| crystal | case | theory | remark | q_Bader(molecule) [e] | longest intramolecular bond length [Å] | displacement of the most displaced atom of the amorphous host [Å] | energy cost of deforming the glass [eV] |
|---|---|---|---|---|---|---|---|
| hydrogenated amorphous silicon carbon nitride (SiCN:H) with 21 at.% H (model composition Si₄₆N₃₂C₂₆H₂₈) | one CH4 molecule, at one cell's bottleneck, in a ring of 10 Si, 6 C and 4 N atoms, centred 1.82 Å from the nearest atom of the undisturbed glass, closest contact H to H 1.73 Å, at the transition state | r²SCAN+rVV10 | the glass is a bond-switching model; for the intact gas, which may also react with the glass | -0.01 | 1.091 | 0.40 | 0.41 |